Compound  Symmetry  Case  Theory  Remark  Result
ordered ZnSn0.25Ge0.25Si0.5N2  P1  -2% biaxial strain parallel to (001)  HSE06@PBE  -  computed energy band gap 3.48 eV
SrPbZr2O6  I-42m  +3% uniaxial strain along [100]  DFT-PBEsol  doubtful  reciprocal of the direction-averaged inverse hole effective mass 1.624 m_0
ordered Ta0.5Nb0.5Si0.5Ge0.5  Pmm2  -  PET-OMAD-S (machine-learned potential)  -  E_f -0.34 eV atom⁻¹
monoclinic rubidium tantalate  C2/m  under uniaxial strain of +1.2% in the [010] direction  HSE06@PBE  -  computed energy band gap 5.36 eV
Cs2Se5  P2_12_12_1  -  PET-OMat-S (machine-learned potential)  -  average volume per atom 40.8 Å³/atom
Ba3ZrSn2O9  P4/mmm  -  rigid-ion Morse (force field)  -  lowest zone-centre optic mode frequency (negative when imaginary) 81.50 cm-1
ordered AlSe0.5S0.5  P-6m2  +1.5% biaxial strain parallel to (0001)  PBE+D3(BJ)  -  reciprocal of the direction-averaged inverse hole effective mass 0.501 m_0; strain energy 3.802 meV/atom; ⟨σ_∥⟩ (tension positive) 1.774 GPa
ordered ZnSe0.75Te0.25  P3m1  -  DFT (LDA)  -  bulk modulus 66 GPa
HfVAlC  P-3m1  P-3m1 order with 0% unlike pairs  optB88-vdW  -  N(E) within ~0.4 eV of E_F 0.492 states/eV per atom
beta-TaNO  P2_1/c  under uniaxial strain of -2.4% in the [001] direction  DFT-PBE  -  strain energy 8.053 meV/atom; stress along the uniaxial loading direction (positive for tension) -9.598 GPa
MgSnO2  Imma  under uniaxial strain of +1.5% in the [010] direction  r2SCAN+rVV10  -  computed minimum vertical band gap 2.125 eV
ordered SnS0.75Se1.25  Cm  -3% biaxial strain parallel to (010)  DFT (LDA)  -  computed energy band gap 0.00 eV
PbHgS2  R3m  pressurized to 3 GPa  DFT (LDA)  -  average volume per atom 21.4 Å³/atom
ZrNbN2  P4/mmm  +2% uniaxial strain along [001]  PET-OMat-S (machine-learned potential)  -  average volume per atom 11.7 Å³/atom
Zr2InS3  P-3m1  -  PET-OMat-S (machine-learned potential)  -  stiffness matrix element C11 108.0 GPa; stiffness matrix element C12 34.94 GPa; stiffness matrix element C13 19.28 GPa; stiffness matrix element C33 38.11 GPa; stiffness matrix element C44 -5.98 GPa
ordered InGa0.5Al0.5O3  R3  -  PBE0  -  computed energy band gap 4.26 eV